Computed values

interstitial H in non-crystalline In-Ga oxide of metal ratio In:Ga = 2:1, Fermi energy at EC, chemical potential set by ½H2 | HSE (remark: a learned potential made the glass; the activation energy is too high, to judge by measurements) | sample-to-sample σ of the lowest-site formation energy plus long-range migration barrier, q = +1: 0.10 eV
interstitial H in non-crystalline In-Ga oxide of metal ratio In:Ga = 1:1, Fermi energy at EC, chemical potential set by ½H2 | HSE06 (relaxed in HSE06) (remark: a learned potential made the glass; the activation energy is too high, to judge by measurements) | sample-to-sample σ of the lowest-site formation energy plus long-range migration barrier, q = +1: 0.13 eV
H interstitial defect in amorphous InGaZnO4, cooling rate = 3 K/ps, Fermi energy at EC, chemical potential set by ½H2 | r²SCAN (remark: a learned potential made the glass; the activation energy is too high, to judge by measurements) | sample-to-sample σ of the lowest-site formation energy plus long-range migration barrier, q = +1: 0.07 eV